When Nd2Ru3Si3 in P4/nmm, tetragonal is calculated with DFT-r2SCAN, the mean atomic volume is 18.5 Å³ per atom.
When BiZnO2Cl in P4mm is calculated with DFT-HSE06, the computed min. direct gap is 4.16 eV.
When Be7BP3 in R3m, rhombohedral is calculated with r2SCAN+rVV10, the mean atomic volume is 11.1 Å³ per atom.
We ran DFT-HSE06 on RbLuTe2 in P6_3/mmc, hexagonal and found that its computed band gap is 2.15 eV.